Calculated properties

H-saturated Ge(100)-(2×1) dimer surface, one H per dimer atom, reaction Ge-H* + BCl3 → Ge-Cl* + BHCl2 (ligand's swap with surface hydrogen), 1.28 nm² slab cell; ωB97M-V//r²SCAN+rVV10 (remark: not checked against measurements); binding energy before reaction (negative if bound): -0.24 eV; ΔE_rxn from the separated reactants to the separated products: -0.09 eV; reaction energy to the adsorbed product state, referenced to the separated reactants, before desorption: -0.45 eV; energy of desorption of the gaseous product: 0.36 eV
α-cristobalite SiO₂(101) surface with 4.9 single silanol groups/nm², reaction Al-O-H* + SiH(NMe2)3 → Al-O-SiH(NMe2)2* + HNMe2 (next cycle's ligand exchange; following O-H* + AlMe3 → O-AlMe2* + CH4 and then O-AlMe2* + H2O → O-AlMe(OH)* + CH4 and then O-AlMe(OH)* + H2O → O-Al(OH)2* + CH4; the grafted Al is bonded to one O and one OH of the surface), periodic cell with a 1.63 nm² cross section; rev-vdW-DF2//r²SCAN+rVV10 (remark: not checked against measurements; the starting surface has a lower form); initial-state adsorption energy ΔE_ads (negative if energetically favourable): -1.07 eV; ΔE_rxn (separated reactants → separated products): -0.83 eV; final-state energy with the by-product desorbed, referenced to the isolated reactants (best site found): -1.42 eV; ΔE_rxn from separated reactants to products still adsorbed on the surface: -1.24 eV; volatile by-product desorption energy: 0.41 eV
Si(100)-(2×1) surface with every surface dimer terminated by one Cl per atom, etch step (*Ge)2(*GeCl)SiCl + Cl(g) → (*Ge)(*GeCl)SiCl2 + *Ge• (Cl• breaking the Si-Ge back bond, from the Si side; Ge in place of three of the site's Si neighbours), lateral cell area of 1.18 nm²; HSE06-D3(BJ)//r²SCAN+rVV10 (remark: not checked against measurements; without the halogen atom's spin-orbit coupling); initial-state adsorption energy E_ads (negative values indicate binding): -0.22 eV